DFT results

Crystal & Space group & Case & Method & Remark & Result \\
\hline
otherwise hydrogen-terminated Si(110) surface & - & band of the Ge-H stretch of GeH bonded to three Si (one mode per cell) at the reacting site before the step Cl* + H* → HCl(g) (at two bonded surface atoms (Si-Cl and Ge-H)), in-plane cell area of 1.3 nm² & DFT (PBEsol) & - & harmonic frequency 2010 1/cm \\
gaseous InEtCl & - & name: chloro(ethyl)indium & r2SCAN-D4//ωB97X-D3(BJ) & not checked against measurements & vertical ionisation energy (VIE) 7.73 eV; adiabatic ionization potential 6.93 eV; electron affinity at the fixed neutral geometry 1.48 eV; AEA 1.89 eV; negative-ion vertical detachment energy 2.09 eV \\
isolated slab with 3 metal-atom layers built from bulk ferroelectric Pca21 HfO$_2$ in the (010) orientation & - & c as the polar axis, unpassivated & HSE06 on r2SCAN+rVV10 geometries & not checked against measurements; it may have no barrier to the lower form; only metastable; the k-mesh can miss a band edge & electron affinity from the bulk band edge for the surface with the higher vacuum level 2.69 eV; EA (bulk band edge, lower-vacuum-level surface) 2.49 eV \\
gas-phase reaction AlI3 + HF → AlFI2 + HI & - & - & transition-state theory on r2SCAN-D4//PBE0-D3(BJ) & not checked against measurements; the saddle lies below the separated products; the reactants first form a complex; the barrier from the reactants' complex may be much higher; at the collision or kT/h limit & log10 of the pseudo-first-order rate coefficient (s⁻¹) at 200 °C under 100 Pa of the co-reactant 6.9; log10 of the pseudo-first-order rate coefficient (s⁻¹) at 300 °C under 100 Pa of the co-reactant 6.9 \\
In4 cluster on Mo(110) & - & lowest-energy structure found, unreacted with the surface & r2SCAN+rVV10 & this method missed its lab check; a larger cell may hold a lower, longer shape & island binding energy per atom with respect to well-separated adatoms (> 0 if bound) 0.22 eV; reaction energy for cluster(N) → cluster(N−1) + isolated adatom, all adsorbed 0.37 eV; average energy per atom needed to remove all atoms of the cluster from the surface to vacuum as free atoms 3.56 eV; binding energy relative to separate adsorbed clusters of 2 and 2 atoms (positive if bound) 0.37 eV \\
gas-phase dissociative electron attachment e⁻ + AsH2(NEt2) → AsH2⁻ + NEt2 & - & - & r2SCAN-D4//ωB97X-D3(BJ) & not checked against measurements & thermochemical threshold E$_{th}$(0 K) 0.79 eV \\
loss of one H atom from adsorbed AlH$_3$ to the Ru(0001) surface, leaving AlH$_2$* and H* & - & - & harmonic transition-state theory on rev-vdW-DF2 & this method missed its lab check on barriers & log10(k$_f$/s⁻¹) at 200 °C 13.0; log10(k$_f$/s⁻¹) at 300 °C 13.1; log10(k$_f$/s⁻¹) at 400 °C 13.1; common logarithm of the rate constant of the back reaction in s⁻¹ per site, at 300 °C and unit coverages 12.6; log₁₀ of the surface reaction probability per collision from the gas phase at 300 °C 0.0 \\
Al-substituted Si$_3$Ge (P-4m2, 3.12% of Ge atoms replaced, dopant density 3.8×10²⁰ cm⁻³) & - & chemically ordered alloy, periodic neutral impurities, r2SCAN lattice of the undoped host, spin-orbit coupling neglected & DFT (r2SCAN) & the same calculation in HSE06 missed its lab check & optical (conductivity) effective mass of holes 0.334 m₀; bare plasma energy 1.25 eV \\
Y/W co-substituted anatase TiO$_2$ with 2 Y and 1 W on the Ti sublattice per 8 f.u. & - & most stable configuration found, fully relaxed cell, P1 symmetry, ideal anatase axes with a ≤ b & r2SCAN+rVV10 & this method missed its lab check; the anatase cell is partly reconstructed & frequency of the a-polarised soft phonon 449 1/cm; soft-mode frequency along the b axis 138 1/cm; soft-mode frequency along the c axis 208 1/cm; Δε$_{soft}$/ε$_{ion}$ along a 0.10; ratio of the soft-mode dielectric strength to the ionic permittivity along b 0.18; relative weight of the soft mode in the phonon part of the permittivity (E ∥ c) 0.13 \\
monoclinic ZnGaInO$_4$ & P2/m & H-vacancy pair (H$_\text{i}$–V$_\text{Ga}$), cation-ordered structure, total magnetic moment 1 μB for q = +1 and 0 μB for q = 0 & DFT (r2SCAN) & one charge is never the lowest (negative U); the spin is unsure; such energies were too low in their lab check & vertical transition energy for radiative electron capture, initial charge state +1 0.16 eV; vertical excitation energy from the VBM to the defect level, initial charge state +1 1.63 eV \\
non-crystalline Ga$_2$O$_3$ & - & O atom (bonded to 3 Ga; 3.62 Å from the defect) at an O vacancy (charge 0; the missing O was bonded to 3 Ga; nearest metals Ga at 1.6 Å, Ga at 1.6 Å, Ga at 3.0 Å, Ga at 3.1 Å and Ga at 3.8 Å) & DFT (r2SCAN) & such values missed their lab check; a learned potential made the glass & nuclear quadrupole coupling constant C_Q of ¹⁷O 4.00 MHz; electric field gradient asymmetry parameter 0.69 \\
amorphous In-Ga oxide (In:Ga = 1:5) & - & In atom (neighbours O at 2.04, 2.08, 2.10, 2.18 and 2.19 Å; nearest metal Ga at 2.99 Å; 4.67 Å from the defect) at an O vacancy holding one H (charge 0; as H on metal; the missing O was bonded to 1 In and 2 Ga; nearest metals Ga at 1.8 Å, Ga at 2.0 Å, In at 2.1 Å, Ga at 3.6 Å and Ga at 3.6 Å) & HSE06 on r2SCAN geometries & not checked against measurements; a learned potential made the glass; it may ionize in a larger cell; this method's Ga and In couplings were 30 to 70% too small in two measured radicals; the isotropic part lacks core polarization; this form is never the stable one in HSE06 & ¹¹⁵In Fermi contact hyperfine coupling 180 MHz; principal value of A(¹¹⁵In) with the smallest magnitude 179 MHz; A$_{mid}$(¹¹⁵In) (hyperfine principal value of intermediate magnitude) 180 MHz; principal ¹¹⁵In hyperfine coupling constant of greatest magnitude 181 MHz \\